- Ba4Ru4AsP3F4 [I4mm, tetragonal]: r²SCAN BaRuPF–BaRuAsF mixing energy (P4/nmm endmembers as reference) -0.431 meV atom⁻¹